| Crystal | Case | Theory | Remark | Result |
|---|---|---|---|---|
| β-ZrF$_{4}$($\bar{1}$11) surface | reaction Zr(PMe3)2* + 4 F* → Zr vacancy + ZrF4(PMe3)2(g) at a top Zr atom (originally bonded to 6 F), 1.80 nm² cell | ωB97M-V//r2SCAN+rVV10 | not checked against measurements; a state may be metastable | desorption energy (E$_{des}$) of the etch product 2.99 eV |
| cation-deficient wurtzite AlN with 6.25% of cation sites vacant to compensate Hf on 18.8% of cation sites | stress-free, one quasi-random Al36Hf9N48 cell | HSE06 | this method missed its lab check | calculated electronic band gap (counting any defect levels) 3.8 eV |